Calculated properties

At the PET-OMAD-S (machine-learned potential) level, Cu7Hg3 (space group C2/m) (+1.5% uniaxial strain along [001]) shows a volume of 14.0 Å³ per atom.
At the MACE-MPA-0 (machine-learned potential) level, Ag8Ni (space group I4/mmm) shows a volume of 17.2 Å³ per atom.
According to LDA, BiGe2LaO6 (space group R-3m) (remark: doubtful: it includes the strain energy of another functional's geometry) has a formation energy per atom of -1.62 eV/atom.
According to WC, RuSc4 (space group I4/m) (on the lattice of Sc4Co) has an average DOS within approximately ±0.2 eV of the Fermi level of 1.105 states/eV per atom.